First-principles data

Task: estimate the transition-state theory on r²SCAN+rVV10 with PBEsol's prefactor result for a single Ni adatom at a B step (with a triangular microfacet) of Pt(111) (remark: this method missed its lab check on barriers; the slab's magnetism may be an artefact).
Answer: rate constant k(25 °C) per path for terrace hops 4.6e+07 s⁻¹, rate constant k(100 °C) per path for terrace hops 4.3e+08 s⁻¹, rate constant k(250 °C) per path for terrace hops 5.5e+09 s⁻¹ and rate constant k(400 °C) per path for terrace hops 2.2e+10 s⁻¹

Task: estimate the rev-vdW-DF2 result for the band of the Ru-C stretch of C bonded to O and Ru (one mode per cell) at the reacting site before the step W(CO)5* → W(CO)4* + CO* (earlier: W(CO)6 dissociates at its bond to CO) on Ru(0001) (clean) (1.0 nm² cell) (remark: such values missed their lab check in r2SCAN+rVV10).
Answer: harmonic frequency ω 473 cm-1

Task: estimate the optB88-vdW//rev-vdW-DF2 result for SiH3SiHSiH3 adsorbed on a silicon-terminated CoSi2(111) slab precovered with 9.0 chlorine atoms per nm² (1.12 nm² cell) (remark: the same calculation in rev-vdW-DF2 missed its lab check on clean surfaces; the layer rearranges into a higher form than its reference, and a lower one may exist; may include a further rebuilding of the surface).
Answer: ΔE_form (ref. SiH4(g) and H2(g)) 1.11 eV

Q: What does r²SCAN+rVV10 give for one HCl molecule on free-standing graphene with a 16-atom hole (four rings, fused as in pyrene) whose 10 rim atoms are replaced by O (remark: r2SCAN+rVV10 missed its lab check on the few such cases measured)?
A: The physical adsorption energy (negative = energetically favorable) is -0.168 eV.

Task: estimate the r²SCAN on r²SCAN+rVV10 geometries result for a C atom (bonded to 3 H and C) of intact adsorbed (1,5-cyclooctadiene)(ethylcyclopentadienyl)iridium on Ir(111) slab with a p(2×2) array of O adatoms in threefold fcc positions (¼ monolayer) (coverage 0.98 per nm²) (remark: the hole is probably overscreened in this small cell).
Answer: final-state Bader charge of C, including the core-hole charge -1.09 e and screening electrons gained by the adsorbate with the core hole (Bader count, which overstates charge transfer) 0.40

Task: estimate the optB88-vdW//rev-vdW-DF2 result for the reaction Ni(tmeda)Cl2* → Ni(CH3N(CH2)CH2CH2N(CH3)CH3)Cl2* + H* on Al/Ni-terminated NiAl(110) precovered with 11.0 H per nm² (1.64 nm² cell, tmeda: tetramethylethylenediamine) (remark: the same calculation in rev-vdW-DF2 missed its lab check on clean surfaces' barriers; any barrier to entering the layer is left out).
Answer: energy of the activated complex relative to the reactant in the gas phase -0.34 eV

Q: What does ωB97M-V/SMD//B3LYP-D4 give for the aqueous-phase reaction of F⁻ with SiH2(SiH3)-SiH3 (Si cluster model) that breaks the Si-Si bond (6 further explicit waters, etchant at 1 mol/L, associative path) (remark: this method missed its lab check)?
A: The activation free energy at 25 °C (largest rise from the reactants or any earlier minimum) is 100.3 kJ mol⁻¹, the log10 of the reaction rate per bond in 1/s from the Eyring equation at 25 °C with 1 M etchant is -4.8 and the log_10 of the per-bond second-order Eyring rate constant (M⁻¹ s⁻¹) at 25 °C in the dilute limit is -4.8.

Q: What does r2SCAN meta-GGA give for Re migration by the vacancy mechanism in Mo3Al (space group Pm-3n) (on Mo's site, paired with a vacancy of Mo)?
A: The rhenium Bader net charge in the minimum-energy state is -1.75 e, the magnetic moment of Re in the lowest-energy state is 0 Bohr magnetons, the ground-state relaxation volume is -5.5 Å^3, the nearest rhenium-molybdenum separation in the lowest-energy state is 2.48 Å and the nearest rhenium-aluminum separation in the lowest-energy state is 2.72 Å.

Task: estimate the r2SCAN meta-GGA result for a Zn atom (with a share of the trapped electrons; neighbours O at 2.02, 2.03 and 2.16 Å; nearest metal Zn at 2.34 Å; 2.7 Å from the defect) at interstitial H (charge -1; as a hydroxyl; nearest metals Zn at 2.4 Å, Zn at 2.4 Å, Zn at 2.4 Å, Zn at 2.7 Å and Ga at 2.9 Å) in amorphous Ga-Zn-O with Ga:Zn = 1:2 (remark: not checked against measurements; a learned potential made the glass; it may ionize in a larger cell; metals trap two of the electrons, and in HSE06 such forms are almost never as stable as charge +1; includes a lasting rearrangement of the glass; without the cell's charged background, about 0.2 eV higher per unit of positive charge; with the core hole its sign may differ).
Answer: initial-state Zn 1s core-level shift (CLS) from the mean Zn binding energy in the defect-free film 0.36 eV and initial-state Zn 1s core-level binding energy shift relative to the same atom in the defect-free structure 0.09 eV

Task: estimate the r2SCAN meta-GGA result for solute Nb atoms in Ni2Si (space group Pnma) (rich limits set by the pure elements or spontaneous vacancies, ignoring other compounds) (remark: not checked against measurements; the whole cell distorts, so it may depend on the cell's size; this route is in doubt).
Answer: equilibrium activation energy for diffusion by the interstitial mechanism, relative to its most stable site (Ni-rich limit) 5.11 eV and equilibrium activation energy for diffusion by the interstitial mechanism, relative to its most stable site (Si-rich limit) 5.18 eV

Task: estimate the PBE0-D3(BJ)/SMD//B3LYP-D4 result for the oxidative attack of aqueous H2O2, accompanied by the H3O⁺ ion, on the Ga–P bond of the Ga(OH)2(H2O)-PH2 cluster representing GaP (3 further explicit waters, etchant at 1 mol/L, its parts already together, multistep oxidation) (remark: this method missed its lab check; includes the metal's uptake of water; the metal may hold too few waters).
Answer: free energy of the first TS referenced to the isolated reactants, 3 H transferred, T = 25 °C 6.7 kJ mol⁻¹, Gibbs energy of I1 relative to the free reactants, with the bond whole and no new non-water group on the metal, at 25 °C -19.6 kJ mol⁻¹, ΔG(isolated reactants → TS2) at 25 °C (Ga-O formation and 2 H transfers in TS2) 16.9 kJ mol⁻¹, Gibbs energy of the 2nd intermediate with respect to the infinitely separated reactants at 25 °C (bond retained, new group other than water coordinated to the metal) -13.3 kJ mol⁻¹ and ΔG of TS3 relative to separated reactants (P–O formation, Ga–P and O–O scission, H transfer, 25 °C) 45.5 kJ mol⁻¹

Task: estimate the RPBE on rescaled r²SCAN geometries result for the iodine interstitial (I(i)) in RhAl (space group Pm-3m) (under 1 bar of I2, if no compound forms) (remark: not checked against measurements; the small cell strains the interstitial, raising its energy).
Answer: base-10 logarithm of the solid solubility of iodine at 100 °C in atoms per matrix atom -159.5, base-10 logarithm of the solid solubility of iodine at 400 °C in atoms per matrix atom -90.4 and base-10 logarithm of the solid solubility of iodine at 800 °C in atoms per matrix atom -58.4

Q: What does r²SCAN-D4/SMD//B3LYP-D4 give for the aqueous cleavage of the Zr-O bond of ZrF3-OZr(OH)3 (a cluster model of ZrO2) by H3PO4 (3 further explicit waters, etchant at 1 mol/L, a path on which the metal first binds the new group) (remark: this method missed its lab check; includes the metal's uptake of water; the metal may hold too few waters; forms with a further bridge, which can be much lower, were left out)?
A: The free energy of the Zr–O bond-forming transition state TS1 relative to the isolated reactants at 25 °C is -89.8 kJ mol⁻¹ and the ΔG‡(TS2, H transfer) measured from the separated reactants at 25 °C is -114.6 kJ mol⁻¹.

Q: What does r2SCAN meta-GGA give for Ir on Zr's site in monoclinic ZrO2 (space group P21/c) (net spin 1 μB at charge 0 and 0 μB at charge -1) (remark: the host also self-traps holes; such values missed their lab check)?
A: The 0 K emission peak width (FWHM) for capture of a VBM hole by the -1 charge state is 0.47 eV.

Task: estimate the r²SCAN+rVV10 with HSE06 band edges result for the iron interstitial (Fe(i)) in 2H-MoTe2 (with the pure elements as reservoirs) (remark: a lower state may be missing; not checked against measurements).
Answer: ΔHf (EF = E_VBM + Eg/2) 1.35 eV and lowest-formation-energy charge state at midgap 1 e

Task: estimate the r²SCAN+rVV10 result for Ti-alloyed polar Pca2₁ Hf0.5Zr0.5O2 with Ti on 12.5% of cation sites ((001) film at -2% biaxial strain, one quasi-random Hf14Zr14Ti4O64 cell, uniform polarization reversal through the tetragonal structure).
Answer: volume per cation at the transition state 32.03 Å^3 and calculated band-gap energy (at the transition state) 3.4 eV

Q: What does DFT-LDA give for (Be, Ge)-codoped w-GaN with Be on 16.7% and Ge on 16.7% of cation sites (stress-free, one quasi-random Ga32Be8Ge8N48 cell, uniform polarization reversal through the layered hexagonal structure) (remark: the same calculation in r2SCAN+rVV10 missed its lab check; real films switch at far lower fields)?
A: The intrinsic switching field from the maximum slope of the energy path, forward is 38.1 MV/cm and the Ec,int from the path's maximum slope, backward direction is 38.3 MV/cm.

Q: What does LAK on r²SCAN geometries give for an O atom (neighbours In at 2.22 Å (which has 5 O), In at 2.24 Å (5 O), Ga at 2.24 Å (5 O), In at 2.30 Å (5 O); 2.42 Å from the defect) at an O vacancy (charge +2; the missing O was bonded to 2 In and 1 Ga; nearest metals In at 1.9 Å, In at 2.3 Å, Ga at 2.6 Å, Ga at 3.1 Å and In at 3.2 Å) in amorphous In-Ga-O with In:Ga = 1:1 (remark: such values missed their lab check; a learned potential made the glass)?
A: The ¹⁷O quadrupolar coupling constant C_Q is -3.15 MHz and the asymmetry parameter of the nuclear quadrupole interaction is 0.73.

Q: What does DD-PBE0 on HSE06 geometries give for Re on Ga's site in InGaZnO4 (space group P2/m) (Ga and Zn ordered in rows, charge +1, spin 3/2, about C1 symmetry)?
A: The total net spin on gallium atoms is 0.04 electrons, the total net spin on indium atoms is 0.02 electrons, the total net spin on oxygen atoms is 0.70 electrons, the total net spin on rhenium atoms is 2.21 electrons and the total net spin on zinc atoms is 0.04 electrons.

Task: estimate the r²SCAN+rVV10 result for the band of the antisymmetric Si-H stretch of SiH2 bonded to Cl and Si (one mode per cell) at the reacting site after the step SiH2Cl2(g) → SiH2Cl* + Cl* (at two neighbouring top atoms (bare Si and bare Si)) on otherwise hydrogen-terminated Si(111) surface (1.2 nm² cell) (remark: not checked against measurements; the product may have lower forms).
Answer: infrared intensity I⊥ (per cell, field perpendicular to the surface plane) 1.7 km/mol

Q: What does TASK on r²SCAN+rVV10 geometries give for an orthorhombic (Pca2_1) Hf0.5Zr0.5O2(001) ferroelectric capacitor with Ir(110) electrodes at zero bias (8 cation planes thick, ordered alloy, fcc Ir strained to fit the film, abrupt single-domain model, polarization counted from cubic fluorite) (remark: not checked against measurements)?
A: The Ez in the film (+z along the out-of-plane polarization) is 2.2 MV/cm.

Q: What does r²SCAN+rVV10 give for the reaction Sn(NMe2)4 → Sn(NMe2)3* + NMe2* (dissociative adsorption) on bare anatase TiO2(101) (1.16 nm² cell) (remark: crowded by its periodic images)?
A: The TS bond length of the new Sn-O bond is 2.01 Å, the TS bond length of the new N-Ti bond is 2.02 Å and the TS bond length of the scissile Sn-N bond is 2.81 Å.

Task: estimate the ωB97M-V//r²SCAN+rVV10 result for the reaction Sc(C2H5)2* + F* + C2H6(g) → Sc(C2H5)3* + HF(g) at a top Sc atom (originally bonded to 5 F) on (100) ScF3 at the fivefold site (1.62 nm² cell) (remark: not checked against measurements; includes a rearrangement of the surface).
Answer: energy of reaction for ligand uptake 3.20 eV

Q: What does HSE06 hybrid DFT give for the carbon-tin pair (C(O)–Sn(Ga)) in beta-Ga2O3 (space group C2/m) (charge 0, spin 1/2, on the Ga site with 6 O at a mean 2.00 Å and the O site with 3 Ga at a mean 1.87 Å, about Cs symmetry, nucleus: O with 4 Ga at 1.89 to 2.09 Å, 2.98 Å from the atom with the most spin, mean of 2 alike) (remark: this charge is never the stable one)?
A: The integrated p spin density inside the atomic PAW sphere is 0.005 electrons.